Computed values

Calculations on W substituting for In in rock-salt InP [Fm-3m] (1 in 16) with rMS-RPBEl (remark: doubtful: it includes the strain energy of another functional's geometry) yield a substitution energy of 0.45 eV. Calculations on Cd substituting for Al in LuAlB2O6 [R-3] (1 in 4) with PET-OMat-S (machine-learned potential) yield a substitution energy of 6.46 eV. Calculations on a Co(Mn) center (site 1 of 2) in Mn₂FeNi [I4̄m2] (1/16 substitution) with DFT-r2SCAN yield a substitution energy of -0.64 eV. With DFT-HSE06, we obtain for P substituting for C (6-fold site) in CsC [Pnma] (1 in 16) a substitution energy of 0.38 eV. Calculations on a Pd(Au) center in alpha-TiAu (1/16 substitution) with DFT-r2SCAN yield a substitution energy of -0.21 eV. Calculations on an Al(Ag) center in Zr₅AgSn₃ [P6₃/mcm] (1/4 substitution) with OFR2 (remark: doubtful: it includes the strain energy of another functional's geometry) yield a substitution energy of -0.96 eV. With GAM, we obtain for Y substituting for La in NaCaLaF6 [P3] (1 in 6) (remark: doubtful: it includes the strain energy of another functional's geometry) a substitution energy of 0.23 eV. With DFT-HSE06, we obtain for a Lu(V) center (site 3 of 3) in pentavanadium octasulfide (V₅S₈) [C2/m] (1/10 substitution) (remark: doubtful: the cells may be in different spin or electronic states, so their differences needn't come from the stated change) a substitution energy of -3.52 eV. With PET-OMat-S (machine-learned potential), we obtain for an In(Ge) center in V₇Ge [Pm3̄] (1/4 substitution) a substitution energy of 1.99 eV. With DFT-r2SCAN, we obtain for a Sn(Al) center (next to 9 Al and 3 Cr) in alpha-Cr₅Al₈ [R3m] (1/16 substitution) (remark: doubtful: it includes the strain energy of another functional's geometry) a substitution energy of 2.12 eV. With DFT-r2SCAN, we obtain for a Ge(Al) center (next to 2 P and 2 Sb) in Ga₄Al₂P₃Sb₃ [Cm] (1/6 substitution) a substitution energy of 1.71 eV. Calculations on an Y(W) center in WC-type tungsten mononitride (1/18 substitution) with DFT-r2SCAN (remark: doubtful: the cells may differ in a second way, such as a distortion that only some of them made, so their differences needn't come from the stated change) yield a substitution energy of -3.32 eV. Calculations on an Au(Pd) center in Cs₂PdH₂ [Pnnm] (1/6 substitution) with DFT-PBEsol yield a substitution energy of 0.48 eV. With r2SCAN+SOC, we obtain for a Hf(Nb) center in Nb₂PdSi₂ [P4/mbm] (1/12 substitution) (remark: doubtful: it includes the strain energy of another functional's geometry) a substitution energy of -0.56 eV. With vdW-DF3-opt2, we obtain for Te substituting for Sb (8-fold site) in NaInSb [P1] (1 in 12) (remark: doubtful: it includes the strain energy of another functional's geometry) a substitution energy of -0.47 eV. Calculations on a Ni(In) center in TlSe-type In₀.₅Ga₀.₅Te (1/8 substitution) with DFT-HSE06 (remark: doubtful: it includes the strain energy of another functional's geometry) yield a substitution energy of 1.56 eV. With r2SCAN+D4, we obtain for a Te(Se) center in Th₂N₂Se [P3̄m1] (1/6 substitution) (remark: doubtful: it includes the strain energy of another functional's geometry) a substitution energy of 1.25 eV. With LAK, we obtain for an Al(Sn) center in L12 Ni₃Sn (1/8 substitution) (remark: doubtful: it includes the strain energy of another functional's geometry) a substitution energy of -1.03 eV. Calculations on a Sb(Se) center (site 3 of 3) in a sheet of ordered InSe₀.₇₅S₀.₂₅ (1/12 substitution) with DFT-r2SCAN yield a substitution energy of 2.26 eV. Calculations on a Pt(Ni) center in L12 trinickel silicide (1/24 substitution) with DFT-HSE06 (remark: doubtful: it includes the strain energy of another functional's geometry) yield a substitution energy of -0.20 eV. With SevenNet-l3i5 (machine-learned potential), we obtain for an Ag(Cu) center in AuCu [P3̄m1] (1/18 substitution) a substitution energy of -0.01 eV. With DFT-r2SCAN, we obtain for Zn substituting for In (site 2 of 2) in Sc9In3N2 [P-3m1] (1 in 6) a substitution energy of 0.78 eV. Calculations on an Ag(Mg) center in Mg₄CuGa [I422] (1/16 substitution) with r2SCAN+SOC (remark: doubtful) yield a substitution energy of 0.11 eV. With MS-B86bl, we obtain for a Si(Ge) center in Ti₃Ge [I4/mmm] (1/9 substitution) (remark: doubtful: it includes the strain energy of another functional's geometry) a substitution energy of 0.05 eV.